Simulation summary

Q: What does vdW-DF-C09 give for trigonal W₂MoSe₄Te₂ in P3m1, no. 156?
A: The calculated band gap is 0.7 eV.

Q: What does HISS give for orthorhombic IrCuC₄ in Cmmm, no. 65 (cell parameters taken from IrCuO₄)?
A: The calculated band gap is 0.0 eV.

Q: What does MN15 give for β-NaFeO2-type magnesium silicon nitride (at p = 4 GPa)?
A: The calculated band gap is 7.5 eV.
Experiment gives MgSiN2 (Pna21) at ambient pressure a band gap of 5.6 eV (X-ray emission and absorption).

Q: What does DFT (r2SCAN) give for Ti7Bi in I4/mmm (-3% biaxial strain in the (110) plane)?
A: The calculated band gap is 0.0 eV.

Task: estimate the DFT (r2SCAN) result for monoclinic Ag₂CrGaO₄ in C2/m, no. 12.
Answer: calculated band gap 1.2 eV

Task: estimate the v2-sregTM result for γ-TiAl in P4/mmm.
Answer: calculated band gap 0.0 eV
Experimentally, TiAl (phase not stated) has a band gap of 0 eV (metallic, no gap).

Q: What does GW (G₀W₀@r2SCAN) give for monoclinic ordered ZrPtSn₀.₂₅Ge₀.₂₅Si₀.₅ in Pm, no. 6 (uniaxial ε_[001] = +2.4%, ε⊥ = 0)?
A: The calculated band gap is 1.5 eV.

Q: What does hybrid DFT (HSE06) give for tetragonal Cs₂TeCl₂Br₄ in I4/mmm, no. 139?
A: The calculated band gap is 2.9 eV.

Q: What does HSE06+D3(BJ) give for monoclinic C₄H₃IN₂ in P2₁/c, no. 14 (cell parameters taken from C₄H₃BrN₂)?
A: The calculated band gap is 3.6 eV.

Q: What does GFN1-xTB (tight binding) give for orthorhombic SnPbGe₄Si₁₀ in Amm2, no. 38?
A: The calculated band gap is 0.0 eV.

Task: estimate the DD-r2SCANH result for orthorhombic ordered MgS₀.₂₅Se₀.₇₅ in Amm2, no. 38.
Answer: calculated band gap 4.5 eV

Task: estimate the DFT-PBEsol result for orthorhombic Ta₃VCo₂ in Fmm2, no. 42 ([001] axis strained uniaxially by +1.5%).
Answer: calculated band gap 0.0 eV

Task: estimate the DFT-PBEsol result for orthorhombic Sn₃Mg₂Se₂Te₃ in Immm, no. 71.
Answer: calculated band gap 0.2 eV

Q: What does r2SCAN+D3(BJ) give for monoclinic C₂H₆Mg in P2₁/c, no. 14?
A: The calculated band gap is 3.0 eV.

Task: estimate the HSE12 result for tetragonal Hf₂OsIn in P4/mmm, no. 123 (cell parameters taken from Hf₂FeIn).
Answer: calculated band gap 0.0 eV

Task: estimate the LAK result for monoclinic PbCd₃S₄ in Pm, no. 6 (+1.5% isotropic strain within the (001) plane).
Answer: calculated band gap 1.4 eV